Calculated properties

Compound	Case	Functional	Remark	Result
aqueous cleavage of the Si-O bond of SiH(SiH3)2-OH (a cluster model of silicon) by F⁻	3 additional explicit water molecules, 1 M etchant, associative mechanism	DLPNO-CCSD(T)/CBS//B3LYP-D4 plus ωB97M-V/SMD solvation	this method missed its lab check; rough, as its top isn't a saddle	log₁₀(k_TST/s⁻¹) per bond (25 °C, [etchant] = 1 M) -3.9
Si–N bond cleavage in water of the SiON model cluster Si(OSiH3)2(NH2)–NHSiH3 by HF2⁻ accompanied by NH4⁺	associative route in 1 M pre-associated etchant with 3 extra explicit solvent waters	r²SCAN-D4/SMD//B3LYP-D4	this method missed its lab check; the change with temperature is unreliable; probably overstates the barrier, as another protonated group would leave first; ωB97M-V's Si-N barriers are far below those from measured etch rates	log10(k_Eyring/s⁻¹) per bond at 80 °C with 1 mol/L pre-associated etchant 7.7
Si–O bond cleavage in the low-k organosilicate cluster model Si(CH3)2(OH)–OSiH3 by two HF molecules in aqueous solution	associative route in 1 M pre-associated etchant with 3 extra explicit solvent waters	PBE0-D3(BJ)/SMD//B3LYP-D4	this method missed its lab check; the change with temperature is unreliable	log10(k_Eyring/s⁻¹) per bond at 80 °C with 1 mol/L pre-associated etchant -0.6
aqueous-phase scission of the scandium–nitrogen bond in ScCl2(H2O)-NHSc(OH)2(H2O) (a molecular model for ScN) by the HF2⁻ ion	1 M etchant, 3 more waters treated explicitly, bond from the metal to the incoming group forms first	LC-ωPBE-D3(BJ)/SMD//B3LYP-D4	this method missed its lab check; the change with temperature is unreliable; rough, as its top isn't a saddle; the metal has fewer neighbors than in many solids, so may react far more easily than its film; the metal may hold too few waters; ωB97M-V's barriers on metals are below measured ones; forms with a further bridge, which can be much lower, were left out	log₁₀(k_TST/s⁻¹) per bond (80 °C, [etchant] = 1 M) 4.3
the aqueous cleavage of the Al-P bond of AlCl2(H2O)-PH2 (a cluster model of AlP) by water	3 further explicit waters, in pure water, hydrolysis	PBE0-D3(BJ)/SMD//B3LYP-D4	this method missed its lab check; the change with temperature is unreliable; the metal has fewer neighbors than in many solids, so may react far more easily than its film; the metal may hold too few waters; ωB97M-V's barriers on metals are below measured ones	lg(k/s⁻¹) per bond from Eyring theory in pure H2O at 80 °C 8.4; lg(k/s⁻¹) per bond from Eyring theory in pure H2O at 160 °C 8.6
aqueous cleavage of the Hf-O bond in Hf(OH)3-OAl(OH)2(H2O) (cluster model of doped or mixed HfO2) by H2O2 with its O-O bond intact	1 M etchant, 3 more waters treated explicitly, bond from the metal to the incoming group forms first	LC-ωPBE-D3(BJ)/SMD//B3LYP-D4	this method missed its lab check; the change with temperature is unreliable; the metal has fewer neighbors than in many solids, so may react far more easily than its film; the metal may hold too few waters; ωB97M-V's barriers on metals are below measured ones; forms with a further bridge, which can be much lower, were left out	log₁₀(k_TST/s⁻¹) per bond (80 °C, [etchant] = 1 M) 5.8
oxidation of the Ge–Si bond in SiGe (modeled by the cluster Ge(SiH3)3-SiH3) by H2O2 combined with HF in aqueous solution	+3 explicit H2O, [preassociated etchant] = 1 M, stepwise oxidation	PBE0-D3(BJ)/SMD//B3LYP-D4	this method missed its lab check; the change with temperature is unreliable; ωB97M-V's barriers for Ge and SiGe are far above those from measured etch rates	log10(k_Eyring/s⁻¹) per bond at 80 °C with 1 mol/L pre-associated etchant -4.3
aqueous oxidation of the Si-H bond of Si(OSiH3)2(SiH3)-H (a cluster model of silicon's native oxide) by peracetic acid with HF	+3 explicit H2O, [preassociated etchant] = 1 M, stepwise oxidation	LC-ωPBE-D3(BJ)/SMD//B3LYP-D4	this method missed its lab check; the change with temperature is unreliable	log10(k_Eyring/s⁻¹) per bond at 80 °C with 1 mol/L pre-associated etchant -6.2